Computed values

With r2SCAN, we obtain for SrIr₂As₂ [I4/mmm, #139] (ISPIN = 1) a mass density of 10.23 g/cc, a cohesive energy of the solid of 5.05 eV atom⁻¹ and a DOS(EF) of 0.41 per eV per atom. Calculations on NbCo₂Pt [I4/mmm, #139] with r2SCAN yield a maximum atomic magnetic moment μ_max of 1.85 μB, a Js of 0.00 T, a magnitude of the spin polarisation P at the Fermi energy of 0.0 % and an E(lowest non-FM order) − E(FM) of -86 meV per magnetic atom. Calculations on Ca3Sn5 [P21/m] with r2SCAN yield a formation energy per atom of -0.5 eV atom⁻¹. Calculations on La2CrVO6 [C2/m] with r2SCAN+U (remark: the magnetic order is undecided) yield a maximum atomic magnetic moment μ_max of 2.36 μB, a Js of 0.10 T and an E(lowest non-FM order) − E(FM) of -30 meV per magnetic atom. With r2SCAN+rVV10 with independent particles and HSE06's gap, at long wavelengths, we obtain for KLu₂AuO₄ [P3̄m1, #164] (gap: HSE06, wavelength: 589, thickness: 500) a static refractive index in the independent-particle approximation of 2.12 and a Δn(ω→0) in the IPA of 0.136. Calculations on YbOsSi₂ [Cmcm, #63] with r2SCAN yield a net magnetic moment μ of 0.0 μ_B/atom. Calculations on KCuMn3S4 [Ima2] with PBE yield a mass density of 3.15 g/cc, an energy above the lowest-energy combination of other phases of -19 meV atom⁻¹ and a cohesive energy of the solid of 3.89 eV atom⁻¹. Calculations on MnIr₃ [Pm3̄m, #221] with r2SCAN yield a net magnetic moment μ of 0.0 μ_B/atom. With HSE06, we obtain for FeRhF₆ [R3̄, #148] an Eg^HSE06 of 3.07 eV. Calculations on KNaC₂ [P6₃/mmc, #194] with r2SCAN yield a net magnetic moment μ of 0.0 μ_B/atom. Calculations on Na₁₃Ca₂U₂P₃ [P3̄m1, #164] with r2SCAN yield a net magnetic moment μ of 0.0 μ_B/atom. Calculations on LuRh₃In₂ [P3̄m1, #164] with r2SCAN yield an atomic volume of 17 Å3/atom.